(001)-oriented monoclinic Cs₂GeSe₃ surface (C2/m, No. 12), Se-terminated, with Cs beneath | r²SCAN+rVV10 | change in distance of the outermost Se atoms from the slab midplane on relaxation 0.01 Å
monoclinic SrNb₂O₆ (strontium metaniobate) (P2₁/c, No. 14), oxygen-site chlorine, crystallographic site 4e, x/a = 0.25, y/b = 0.14, z/c = 0.37 | r²SCAN with HSE06 band edges (remark: further charges may be stable) | PL band width W(300 K) for hole capture by the 0 state 0.51 eV
MoₓMn₁₋ₓTe₂ (x = 0.75) (P6₃/mmc, No. 194), randomly substituted solid solution | r²SCAN+rVV10 | average magnitude of the local Mn spin moment (atomic spheres) 3.16 μB | average magnitude of the local Mo spin moment (atomic spheres) 0.34 μB
(001)-oriented monoclinic AsBaO₆V surface (P2₁/c, No. 14), O-terminated, with BaV beneath | r²SCAN | change in distance of the outermost O atoms from the slab midplane on relaxation 0.41 Å
InSiS3 (C2/m), F on S's site, site 4i at 0.31 0 0.11 | r²SCAN+rVV10 with HSE06 band edges | 0–0 transition energy for hole capture starting from charge state 0 1.76 eV | E_rel (h⁺ capture at q = 0) 0.55 eV | mean energy of the phonons coupled to hole capture by a centre of charge 0 24 meV | lower bound on the Huang–Rhys factor S for hole capture in charge state 0 23.0 | classical barrier ΔE_b for non-radiative hole capture in the 0 charge state 0.66 eV | vertical emission energy for radiative hole capture by the 0 state 1.21 eV
Cs2KRh(CN)6 (P21/c), (10-1) surface, ending in N over CN and CN, from the bulk band edges | HSE06 | IP 8.71 eV
orthorhombic TlHCO₂ (thallium formate) (Pnna, No. 52), vacant oxygen site | r²SCAN with HSE06 band edges | trap level E_t − E_v (2+/0) 1.92 eV | trap depth E_c − E_t (2+/0) 2.49 eV | trap level E_t − E_v (0/−) 3.42 eV | trap depth E_c − E_t (0/−) 0.99 eV | trap level E_t − E_v (−/2−) 3.88 eV | trap depth E_c − E_t (−/2−) 0.53 eV
Ca2Al2O5 (Fmmm), interstitial O | r²SCAN with HSE06 band edges (remark: further charges may be stable) | trap level E_t − E_v (0/−) 2.18 eV | trap depth E_c − E_t (0/−) 2.98 eV | trap level E_t − E_v (−/2−) 2.28 eV | trap depth E_c − E_t (−/2−) 2.87 eV
Mg2ZnN2 (I4/mmm) | r²SCAN | formation energy from the elements -0.61 eV/atom
arsenopyrite-type RuSbTe (P21/c), Ru vacancy, in the growth that favours it most | r²SCAN with HSE06 band edges (remark: further charges may be stable) | formation energy for E_F in the middle of the band gap 2.03 eV
ZB gallium arsenide, gallium-site boron | HSE06 | spin magnetic moment in the 0 charge state 0 μB
(110)-oriented tetragonal CoFeSn₄ surface (I422, No. 97), Sn-terminated, with FeCo beneath | r²SCAN | vacuum work function 4.41 eV